Computed values

At the r2SCAN level, a Ga atom (bonded to 4 O at 1.82 to 1.89 Å) (the higher in coupling of 2 such) in amorphous InGaZnO_x (In/Ga/Zn molar ratio 2/2/1) (sample 7, generated by quenching, no defect introduced) (remark: such values missed their lab check; a learned potential made the glass) shows a quadrupole coupling C_Q of ⁷¹Ga of 15.8 MHz and a field-gradient asymmetry η of 0.49. At the r2SCAN level, a Ga atom (bonded to 4 O; 3.72 Å from the defect) at an O vacancy (charge 0; the missing O was bonded to 1 Ga and 2 Zn; nearest metals Ga at 1.4 Å, Zn at 1.8 Å, Zn at 1.9 Å, Ga at 2.9 Å and Ga at 3.0 Å) in a-InGaZnO$_{4}$ (cooling rate 3 K/ps) (remark: such values missed their lab check; a learned potential made the glass) shows a quadrupole coupling C_Q of ⁷¹Ga of -10.2 MHz and a field-gradient asymmetry η of 0.63. According to LAK on r2SCAN geometries, a Ga atom (bonded to 4 O at 1.83 to 1.90 Å) (the higher in coupling of 2 such) in amorphous InGaZnO_x (In/Ga/Zn molar ratio 3/1/2) (sample 7, generated by quenching, no defect introduced) (remark: such values missed their lab check; a learned potential made the glass) has a quadrupole coupling C_Q of ⁷¹Ga of 18.8 MHz. According to HSE06 on r2SCAN geometries, a Ga atom (bonded to 4 O; 2.46 Å from the defect) at interstitial H (charge +1; as a hydroxyl; nearest metals Ga at 2.5 Å, Ga at 2.5 Å, Ga at 2.7 Å, Ga at 2.8 Å and Ga at 3.1 Å) in amorphous In-Ga-O with In:Ga = 1:5 (remark: such values missed their lab check; a learned potential made the glass) has a quadrupole coupling C_Q of ⁷¹Ga of -17.3 MHz. According to HSE06 on r2SCAN geometries, a Ga atom (bonded to 4 O; 3.57 Å from the defect) at interstitial H (charge -1; as H on metal; nearest metals Ga at 1.6 Å, Ga at 2.1 Å, Ga at 3.0 Å, Ga at 3.1 Å and Zn at 3.3 Å) in amorphous Ga-Zn-O with Ga:Zn = 5:1 (remark: such values missed their lab check; a learned potential made the glass; usually not the lowest form at this charge; includes a lasting rearrangement of the glass) has a quadrupole coupling C_Q of ⁷¹Ga of 15.6 MHz. At the r2SCAN with semicore states level, a Ga atom (bonded to 5 O at 1.85 to 2.02 Å) (the 2nd highest in coupling of 3 such) in am-Ga$_{2}$O$_{3}$ (sample 2, generated by quenching, no defect introduced) (remark: such values missed their lab check; a learned potential made the glass) shows a quadrupole coupling C_Q of ⁷¹Ga of -13.4 MHz. At the LAK on r2SCAN geometries level, a Ga atom (bonded to 4 O; 3.42 Å from the defect) at an O vacancy holding two H (charge +2; as one H on metal and a hydroxyl; the missing O was bonded to 2 In, 1 Ga and 1 Zn; nearest metals Zn at 2.0 Å, Ga at 2.1 Å, In at 2.5 Å, In at 2.9 Å and Ga at 3.2 Å) in amorphous InGaZnO_x (In/Ga/Zn molar ratio 1/2/1) (remark: such values missed their lab check; a learned potential made the glass) shows a quadrupole coupling C_Q of ⁷¹Ga of 8.7 MHz. At the r2SCAN level, a Ga atom (bonded to 4 O; 1.64 Å from the defect) at an O vacancy (charge +2; the missing O was bonded to 3 In and 1 Ga; nearest metals Ga at 1.6 Å, In at 2.1 Å, In at 2.5 Å, In at 2.8 Å and In at 3.3 Å) in amorphous In-Ga-Zn oxide (In:Ga:Zn = 4:1:1) (remark: such values missed their lab check; a learned potential made the glass) shows a quadrupole coupling C_Q of ⁷¹Ga of 27.8 MHz and a field-gradient asymmetry η of 0.69.